| Formula | Symmetry | System | Theory | Calculated smallest valence-to-conduction band gap at the same k-point [eV] |
|---|---|---|---|---|
| (100)-oriented monoclinic ordered In$_{0.4}$Al$_{0.6}$N surface | #5 | t$_{film}$ = 3.6 Å | r2SCAN+D3(BJ) | 0.777 |
| (100)-oriented orthorhombic KSnH surface | #40 | t$_{film}$ = 7.0 Å | HSE06 | 1.836 |
| monoclinic ordered W$_{0.5}$Mo$_{0.5}$O$_3$ | #6 | 2D sheet, 2 ML | HSE06@PBE | 3.374 |
| (010)-oriented monoclinic CaMg$_5$Se$_6$ surface | #12 | t$_{film}$ = 11.7 Å | HSE06 | 1.909 |